{"compound": "a single Ru adatom at a B step (with a triangular microfacet) of Pd(111)", "method": "r2SCAN+rVV10", "remark": "this method missed its lab check on barriers; the adatom is metastable, as it's lower once it enters or rearranges the surface; the slab's magnetism may be an artefact", "Ea for hopping on the upper terrace [eV]": 0.103, "Ea for hopping along the step foot [eV]": 0.570, "downhill hopping barrier across the step, from the upper edge [eV]": 0.641, "Ehrlich–Schwoebel barrier for hopping (step-descent saddle energy minus terrace saddle energy) [eV]": 0.787, "exchange barrier for interlayer transport down the step, measured from the upper-edge site [eV]": 0.006, "saddle-point energy for step descent by exchange relative to the terrace-diffusion saddle point [eV]": 0.151}
{"compound": "isolated Co(ads) at step B (triangular microfacet) of Ru(0001)", "method": "r2SCAN+rVV10", "remark": "this method missed its lab check on barriers; the program warned about an electronic state; the slab's magnetism may be an artefact", "Ea for hopping on the upper terrace [eV]": 0.206, "Ea for hopping along the step foot [eV]": 0.521, "downhill hopping barrier across the step, from the upper edge [eV]": 0.625, "Ehrlich–Schwoebel barrier for hopping (step-descent saddle energy minus terrace saddle energy) [eV]": 0.552, "exchange barrier for interlayer transport down the step, measured from the upper-edge site [eV]": 0.792, "saddle-point energy for step descent by exchange relative to the terrace-diffusion saddle point [eV]": 0.719}